| Formula | System | Theory | Remark | Result |
|---|---|---|---|---|
| GaAs(110) (clean surface) | C atom (bonded to 3 C) of intact adsorbed Pt(MeCp)Me3, θ = 0.74 nm⁻² | HSE06 ΔSCF on r²SCAN+rVV10 geometries | its lab check passed, but had no case like this; partly dissociated, with a bond stretched by over 18% | core-level C 1s binding energy (from the vacuum level of the adsorbate-free surface, calibrated to one measured line) 289.34 eV |
| aminated (001) surface of monoclinic HfO2 with 3.8 bridging NH2 and 3.8 bridging OH groups per nm² | C atom (bonded to 3 H and C; one of 2 alike) of intact adsorbed iPrOH, θ = 0.95 nm⁻² | r²SCAN ΔSCF on r²SCAN+rVV10 geometries | its lab check passed, but had no case like this; the surface is metastable, as it has a lower form | core-level C 1s binding energy (from the vacuum level of the adsorbate-free surface, calibrated to one measured line) 290.22 eV |
| clean β-Si3N4(10-10) surface | C atom (in C2H5Zn; bonded to 2 H, C and Zn) of reacted ZnEt2 (split into C2H5Zn (on N) and C2H5 (on Si)), θ = 0.76 nm⁻² | HSE06 ΔSCF on r²SCAN+rVV10 geometries | its lab check passed, but had no case like this; other products may be lower | core-level C 1s binding energy (from the vacuum level of the adsorbate-free surface, calibrated to one measured line) 288.99 eV |
| bare NiSi(010), in the setting Pnma, whose b is the shortest axis | C atom (bonded to H, 2 C and Ru, and to Ni of the surface) of intact adsorbed Ru(EtCp)2, coverage 0.44 per nm² | RPBE ΔSCF on r²SCAN+rVV10 geometries | its lab check passed, but had no case like this; the thin slab distorts; the surface is metastable, as it has a lower form; partly dissociated, with a bond stretched by over 18% | core-level C 1s binding energy (from the Fermi level, calibrated to one measured line) 284.60 eV |
| bare amorphous Al2O3 | C atom (in C2H5Zn; bonded to 3 H and C) of reacted ZnEt2 (split into C2H5Zn (on O) and C2H5 (on Al)), coverage 0.90 per nm² | r²SCAN ΔSCF on r²SCAN+rVV10 geometries | its lab check passed, but had no case like this; one small patch, and a learned potential made the glass; other products may be lower | core-level C 1s binding energy (from the vacuum level of the adsorbate-free surface, calibrated to one measured line) 290.13 eV |
| silanol-terminated SiO2 (α-cristobalite, (101) face) with 4.9 single ≡Si–OH sites per nm² | C atom (in C2H6GaO3; bonded to 3 H and Ga) of the adsorbed product of the step O-GaMe2* + O3 → O-GaMe(OOOMe)* (earlier: GaMe3 binds at O-H and loses Me as CH4), θ = 0.61 nm⁻² | PBEsol ΔSCF on r²SCAN+rVV10 geometries | its lab check passed, but had no case like this; the product may have lower forms | core-level C 1s binding energy (from the vacuum level of the adsorbate-free surface, calibrated to one measured line) 289.88 eV |
| bare Ta(110) | C atom (in CH3; bonded to 3 H, and to 3 Ta of the surface; one of 2 alike) of reacted GaMe3 (split into CH3Ga (on Ta) and 2 × CH3 (on Ta)), coverage 0.81 per nm² | r²SCAN ΔSCF on r²SCAN+rVV10 geometries | its lab check passed, but had no case like this; other products may be lower | core-level C 1s binding energy (from the Fermi level, calibrated to one measured line) 284.27 eV |
| W(110) (clean surface) | C atom (bonded to 2 H, C and Si) of intact adsorbed Si(nPr)Cl3, θ = 0.88 nm⁻² | PBEsol ΔSCF on r²SCAN+rVV10 geometries | its lab check passed, but had no case like this; at best metastable, as a reacted form is lower | core-level C 1s binding energy (from the Fermi level, calibrated to one measured line) 284.70 eV |
| OH/H-terminated Ge(100)-(2×1) (one of each per dimer, all OH on the same side of the dimer row) | C atom (in C6H18N3Ti; bonded to 3 H and N; one of 6 alike) of the adsorbed product of the step O-H* + Ti(NMe2)4 → O-Ti(NMe2)3* + HNMe2, θ = 0.78 nm⁻² | r²SCAN ΔSCF on r²SCAN+rVV10 geometries | its lab check passed, but had no case like this; the product may have lower forms | core-level C 1s binding energy (from the vacuum level of the adsorbate-free surface, calibrated to one measured line) 289.87 eV |
| hydroxylated anatase TiO2 (001) facet with 4.7 singly coordinated OH groups per nm² | C atom (in C4H10AlO; bonded to H, O and 2 C) of the adsorbed product of the step O-H* + AlMe2(OiPr) → O-AlMe(OiPr)* + CH4, θ = 0.78 nm⁻² | HSE06 ΔSCF on r²SCAN+rVV10 geometries | its lab check passed, but had no case like this; the real surface's full reconstruction is left out; the product may have lower forms | core-level C 1s binding energy (from the vacuum level of the adsorbate-free surface, calibrated to one measured line) 291.73 eV |
| Al(111) (clean surface) | C atom (in CO; bonded to O, and to Al of the surface) of the adsorbed product of the step Co(C5H5)(CO)* → Co(C5H5)* + CO* (earlier: CoCp(CO)2 dissociates at its bond to CO), θ = 0.91 nm⁻² | r²SCAN ΔSCF on r²SCAN+rVV10 geometries | its lab check passed, but had no case like this; the product may have lower forms | core-level C 1s binding energy (from the Fermi level, calibrated to one measured line) 285.75 eV |
| amorphous Ta2O5 with 4.7 OH groups/nm² | C atom (in C3H7AlO; bonded to 3 H and C; 1.6 Å above the adsorbate-free surface's top heavy atom) of the adsorbed product of the step O-H* + O-AlMe(OiPr)* → (O)2Al(OiPr)* + CH4 (earlier: AlMe2(OiPr) monomer binds at O-H and loses Me as CH4), θ = 0.79 nm⁻² | PBEsol ΔSCF on r²SCAN+rVV10 geometries | its lab check passed, but had no case like this; one small patch, and a learned potential made the glass; the surface is metastable, as it has a lower form; the product may have lower forms | core-level C 1s binding energy (from the vacuum level of the adsorbate-free surface, calibrated to one measured line) 289.71 eV |